First-principles data

Formula; Space group; System; experimental value; Theory; Remark; Electron affinity [eV]
LiSeAsS; Cm, No. 8; (010) face, 13.2 Å film; -; DFT (LDA); -; 4.78
RbKSb2S4; C2; (100) surface, 19.0 Å film; -; DFT-r2SCAN; -; 2.96
InGa2As2Sb; Imm2, No. 44; (100) face, 6.3 Å film; -; HSE03; -; 4.43
ordered GaTe0.375Se0.625; -; free-standing 2D crystal; -; HISS; doubtful; 3.62
NaGeP; P6_3mc, No. 186; (11-20) face, 3.6 Å film; -; DFT-PBEsol; -; 2.80
Sn4GeS5Se5; -; neutral S vacancy (site 2 of 5) in a sheet, 30-atom cell; -; DFT-r2SCAN; doubtful; 5.19
baria; -; slab model of the (10-10) surface, about 8 Å thick, with Pb for the outermost Ba; -; DFT-PBEsol; -; 3.03
TeSe2; R-3m; sheet, 5 layers; -; MGGAC; -; 5.11
ScInS2; -; slab model of the (11-20) surface, about 7 Å thick (on the ordered crystal's own axes); -; DFT-r2SCAN; -; 3.98
B-ditantalum pentoxide; -; (001) face, 5.4 Å film; Ta2O5 (phase not stated): electron affinity = 3.3 eV; HSEsol; -; 4.52
TlCdSbBr6; P312, No. 149; (11-20) face, 14.3 Å film; -; DFT (LDA); -; 3.93
chlorothiodithiazyl chloride; P2_1, No. 4; free-standing 2D crystal, 2 layers; -; rVV10; doubtful; 4.86
SrCuSeF; P4/nmm, No. 129; (100) face, 4.0 Å film; -; N12-SX; -; 2.42
Ca2PbI6; P-31m, No. 162; free-standing 2D crystal, 1 layer; -; DFT (LDA); -; 3.31
ordered Mg0.2Cd0.8S; R3m, No. 160; (11-20) face, 4.1 Å film; -; DFT-r2SCAN; -; 3.61
CsIrS2; P6_3/mmc, No. 194; (11-20) face, 9.4 Å film; -; r2SCAN+D3(BJ); -; 2.33